r2SCAN meta-GGA run on Ga3Al5P8 (R3m), neutral Al-on-P antisite (site 7 of 8), 48-atom cell finished: mean outward displacement of first-shell atoms from the defect site = 0.144 Å, displacement d_max of the most displaced host atom = 0.164 Å
r²SCAN+D3(BJ) run on Hf2Sn2S5Se3 (P3m1), aluminum at the tin position (next to 3 S and 3 Se), site fraction 1/6 finished: ΔE_sub = -0.59 eV
HSE06 hybrid DFT run on RuAl12 (Im-3) finished: density of electronic states g(E) within roughly 0.4 eV on either side of the Fermi level = 0.222 states/eV per atom
WC run on YAgW2O8 (C2/m), neutral silver antisite on the tungsten site (4-fold site), calculated in a cell of 24 atoms finished: total spin magnetic moment of the cell = 1 μ_B, maximum local spin moment = 0.220 μ_B
HSE06 hybrid DFT run on FeRh4 (I4/mmm) (remark: not the ground state) finished: maximum local spin moment = 3.601 μ_B
r2SCAN meta-GGA run on TaNbCrRu (P4mm), (110) surface, 10.9 Å film (remark: doubtful: the cells may be in different spin or electronic states, so their differences needn't come from the stated change) finished: surface energy per unit area = 2.96 J/m^2
MS2 run on beta-NiMn, tungsten at the manganese position, 12.5% W-doped finished: density of electronic states g(E) within roughly 0.4 eV on either side of the Fermi level = 0.818 states/eV per atom, spin polarisation near the Fermi level = -46.60 %, total spin magnetic moment of the cell = 34.18 μ_B, maximum local spin moment = 3.730 μ_B
BEEF-vdW run on V2Pd9Al (P4/mmm), tungsten at the vanadium position, site fraction 1/8 (remark: doubtful: it includes the strain energy of another functional's geometry) finished: ΔE_sub = 0.81 eV
MACE-MPA-0 (machine-learned potential) run on Sn4Bi2P (R-3m) finished: polycrystalline shear modulus in the Voigt-Reuss-Hill approximation = 11.52 GPa, Hill Young's modulus E_H = 31.11 GPa, stiffness matrix element C11 = 50.20 GPa, stiffness matrix element C12 = 22.40 GPa, stiffness matrix element C13 = 31.22 GPa, stiffness matrix element C33 = 40.62 GPa
HSE06 hybrid DFT run on Au3Cu (P63/mmc), (10-10)-oriented surface, slab thickness = 9.7 Å finished: computed energy band gap = 0.00 eV; vs observed: bulk Au3Cu (ordered L1_2, Pm-3m): band gap 0 eV (metallic, no gap)
TASK run on Ge4S6TeSe, 2D sheet (remark: doubtful) finished: work function φ = 5.17 eV
GGA-PBEsol run on CuV2O6 (P-1), (110)-oriented surface, slab thickness = 12.8 Å finished: computed energy band gap = 0.30 eV
GGA-PBEsol run on GaAlO2 (R-3m), nitrogen at the oxygen position, site fraction 1/14 finished: ΔE_sub = 4.38 eV
HSE06 hybrid DFT run on Ti2CoCu3Al2 (Pm), gallium at the aluminum position (5-fold site), site fraction 1/8 finished: density of electronic states g(E) within roughly 0.4 eV on either side of the Fermi level = 0.427 states/eV per atom
DFT-LDA run on ZrGaSe (P4/nmm), neutral selenium antisite on the gallium site, calculated in a cell of 24 atoms finished: density of electronic states g(E) within roughly 0.4 eV on either side of the Fermi level = 0.339 states/eV per atom
DFT-LDA run on MgVI4 (R-3m), lithium at the magnesium position, site fraction 1/4 finished: total spin magnetic moment of the cell = 11.08 μ_B, maximum local spin moment = 2.690 μ_B
HSEsol run on Ba2SeTe (Pmmn) finished: computed energy band gap = 2.33 eV
HISS run on SrAuZn2Ga (Fmm2) finished: computed energy band gap = 0.00 eV
HSE06 hybrid DFT run on Ti2MnIn (P4/mmm), (110)-oriented surface, slab thickness = 8.5 Å (remark: doubtful: it includes the strain energy of another functional's geometry) finished: surface energy per unit area = 1.91 J/m^2
vdW-DF2 run on TaRu2Fe (Fm-3m), (110)-oriented surface, slab thickness = 8.6 Å finished: density of electronic states g(E) within roughly 0.2 eV on either side of the Fermi level = 1.021 states/eV per atom, spin polarisation near the Fermi level = -18.28 %, maximum local spin moment = 3.016 μ_B
AM05 run on Pd2AgCu5 (I4/mmm), neutral silver monovacancy, calculated in a cell of 32 atoms finished: density of electronic states g(E) within roughly 0.4 eV on either side of the Fermi level = 0.361 states/eV per atom
SevenNet-l3i5 (machine-learned potential) run on CaMgIn (Pnma), neutral magnesium monovacancy, vs. pure elements, 24 atoms/cell finished: defect formation energy = 0.97 eV
HISS run on Pt5NiGeSi2 (I-4m2), (100)-oriented surface, slab thickness = 7.8 Å finished: work function φ = 5.08 eV
PET-MAD-S 1.6+D3(BJ) (machine-learned potential) run on Si3As4 (P-43m), neutral As vacancy, 28-atom cell, As-rich finished: defect formation energy = 2.48 eV
GGA-PBEsol run on Sc3Zn4Sn2 (P-62m) finished: cell volume per atom = 18.5 A^3/atom
PET-OMAD-S (machine-learned potential) run on BaZnGa (P63/mmc), neutral gallium monovacancy, vs. pure elements, 24 atoms/cell finished: defect formation energy = 0.96 eV
HSEsol run on Cs3H2F (I4/mmm), (100)-oriented surface, slab thickness = 10.8 Å finished: electron affinity χ = 0.78 eV
r2SCAN meta-GGA run on TaNb3Co6Cu2 (Cm) finished: unit-cell parameter a = 8.232 Å, unit-cell parameter b = 4.803 Å, c = 8.189 Å
HSE12 run on Mn6B2Si (Immm), neutral boron monovacancy (10-fold site), calculated in a cell of 36 atoms finished: density of electronic states g(E) within roughly 0.4 eV on either side of the Fermi level = 0.290 states/eV per atom, spin polarisation near the Fermi level = -15.62 %, total spin magnetic moment of the cell = 72.04 μ_B, maximum local spin moment = 3.327 μ_B
r2SCAN meta-GGA run on L12 Ni3Ge (Pm-3m), silver at the germanium position, site fraction 1/8 finished: unit-cell parameter a = 3.549 Å, doped-site bond distance d_avg, averaged over the 12 nearest neighbours = 2.572 Å, change in cell volume per atom = 1.420 %
HISS run on SrAg3Ga (I4mm), (100)-oriented surface, slab thickness = 9.4 Å (remark: doubtful) finished: density of electronic states g(E) within roughly 0.2 eV on either side of the Fermi level = 0.282 states/eV per atom
MS0 run on AlCu, (010)-oriented slab, approximately 8 Å thick, indexed in the unit cell of the ordered structure finished: work function φ = 4.60 eV